First-principles data

DD-RSH-CAM with spin-orbit coupling run on NaMgSb (space group No. 216) finished: computed bandgap energy = 1.8 eV
DFT (PBEsol) run on BaPt2Bi2 (space group No. 139), wavelength: 633, thickness: 10 finished: minimum plasma frequency over polarization directions = 3.47 eV, ratio of the second-largest to the largest principal plasma energy = 1, reflectance (633 nm) = 60 %, quasi-static Q_LSPR (−ε1/ε2) at 633 nm = 0.12, color coordinate L* = 79, CIELAB red–green component = 1
DFT (PBEsol) run on CaPtH2 (space group No. 123) finished: lowest zone-centre optical mode frequency = 150 cm^-1, frequency of the highest optical mode at q = 0 neglecting LO–TO splitting = 1151 cm^-1
r2SCAN+rVV10 run on ThZrN2 (space group No. 166) finished: D_calc = 10.25 g/cm3, energy relative to competing phases = 35 meV atom⁻¹, cohesive energy = 7.36 eV/atom, DOS(EF) = 0.30 per eV per atom
r2SCAN+rVV10 run on CuMnP2S6 (space group No. 5) finished: net magnetization = 0.0 Bohr magnetons per atom
r2SCAN, Reuss's bound at 300 K run on MgPd6SnB (space group No. 216) finished: Reuss bulk modulus KR at room temperature (r2SCAN) = 147.4 GPa
DFT (r2SCAN) run on BaZn2O3 (space group No. 36) finished: D_calc = 5.87 g/cm3, energy relative to competing phases = 8 meV atom⁻¹, cohesive energy = 4.30 eV/atom
DFT (PBE) run on La4BC4N (space group No. 6) finished: formation enthalpy = -0.4 eV/atom